According to r2SCAN + SOC, hole-type charge carriers in GaMgLa [P-62m, no. 189] (remark: The undoped crystal's own electrons and holes change the coefficient by 10 μV/K or more up to 10²⁰ per cm³ at 300 K, up to 10²¹ at 600 K and up to 10²¹ at 900 K, and the second set's often at heavier doping and lower temperature too. Those values, of which some even have their sign reversed, hang on the overlap, and on giving electrons and holes the same relaxation time. r2SCAN can close a real gap. HSE06 gives these bands no gap) has a thermopower at 900 K for a doping level of 1e+18 cm⁻³ of -9 μV K⁻¹, a thermopower at 900 K for a doping level of 1e+19 cm⁻³ of -9 μV K⁻¹, a thermopower at 900 K for a doping level of 1e+20 cm⁻³ of -1 μV K⁻¹ and a thermopower at 900 K for a doping level of 1e+21 cm⁻³ of 54 μV K⁻¹.

At the HSE06 + SOC level, n-type conduction in Ta2SrBa3O9 [P63/mmc, no. 194] shows a thermopower at 900 K for a doping level of 1e+18 cm⁻³ of -765 μV K⁻¹, a thermopower at 900 K for a doping level of 1e+19 cm⁻³ of -567 μV K⁻¹, a thermopower at 900 K for a doping level of 1e+20 cm⁻³ of -370 μV K⁻¹ and a thermopower at 900 K for a doping level of 1e+21 cm⁻³ of -180 μV K⁻¹.

At the r2SCAN level, LaGe [Cmcm, no. 63] shows a compressive thermal stress along a per unit temperature rise in a fixed cell at 300 K of 1.7 MPa/K, a temperature derivative of thermal pressure in the b direction at 300 K of 2.9 MPa/K and a thermal pressure coefficient along the c axis at 300 K of 2.7 MPa/K.

According to r2SCAN + SOC, hole-type charge carriers in AlMg2CuSe4 [I-42m, no. 121] has a thermopower at 900 K for a doping level of 1e+18 cm⁻³ of 864 μV K⁻¹, a thermopower at 900 K for a doping level of 1e+19 cm⁻³ of 666 μV K⁻¹, a thermopower at 900 K for a doping level of 1e+20 cm⁻³ of 468 μV K⁻¹ and a thermopower at 900 K for a doping level of 1e+21 cm⁻³ of 272 μV K⁻¹.

According to r2SCAN+rVV10, GaInZnTe4 [I-4, no. 82] has a ΔHf of -0.5 eV per atom.

At the r2SCAN + SOC level, n-type conduction in Ba3Si2P4 [C2/c, no. 15] (remark: The undoped crystal's own electrons and holes change the coefficient by 10 μV/K or more up to 10¹⁸ per cm³ at 900 K, and the second set's often at heavier doping and lower temperature too. Those values hang on the gap, and on giving electrons and holes the same relaxation time. r2SCAN usually makes a gap too narrow. HSE06 gives these bands a gap of 1.24 eV) shows a thermopower at 600 K for a doping level of 1e+18 cm⁻³ of -532 μV K⁻¹, a thermopower at 600 K for a doping level of 1e+19 cm⁻³ of -337 μV K⁻¹, a thermopower at 600 K for a doping level of 1e+20 cm⁻³ of -168 μV K⁻¹ and a thermopower at 600 K for a doping level of 1e+21 cm⁻³ of -63 μV K⁻¹.

At the r2SCAN level, Pt3Ca2O8 [R-3m, no. 166] (at a temperature of 600 K) shows a phonon thermal conductivity in the a direction inside one 100 nm grain of 9.0 W/(m K), a single-grain lattice thermal conductivity κl (b axis, 100 nm grain) of 9.0 W/(m K) and a grain-interior phonon thermal conductivity parallel to c at 100 nm grain size of 3.8 W/(m K).

At the HSE06 + SOC level, electrons in LiCaMgSiN3 [C2/m] shows a (PF/τ)_max (300 K) of 9.0 ×10¹⁰ W/(m K² s), a (PF/τ)_max (600 K) of 26 ×10¹⁰ W/(m K² s) and a (PF/τ)_max (900 K) of 45 ×10¹⁰ W/(m K² s).